AgGaTe2 (I-42d) by OFR2 → ΔH_f -0.28 eV/atom [experiment: formation enthalpy -140.2 kJ/mol]
barium iridium trioxide (#221) by optB88-vdW → ΔH_f -1.78 eV/atom
trimagnesium diantimonide (#164) by r2SCANh → ΔH_f -0.53 eV/atom [experiment: formation enthalpy -300.1 kJ/mol, or -0.6221 eV/atom]
wurtzite silver monoiodide by r2SCAN-L → ΔH_f -0.28 eV/atom [experiment: formation enthalpy -61.8 kJ/mol (iodargyrite, 298 K)]
wurtzite cadmium monosulfide by DFT (LDA) → ΔH_f -0.63 eV/atom [experiment: formation enthalpy -144.3 kJ/mol (wurtzite, 298 K)]
monoclinic potassium lutetium double tungstate by BEEF-vdW → ΔH_f -2.56 eV/atom
LaIn3 (Pm-3m) by DFT-r2SCAN → ΔH_f -0.59 eV/atom [experiment: formation enthalpy -49.94 kcal/mol (AuCu3 type, 298 K, DTA)]
cubic BaZrO3 (Pm-3m) by DFT (LDA) → ΔH_f -3.65 eV/atom [experiment: formation enthalpy -1779.4 kJ/mol]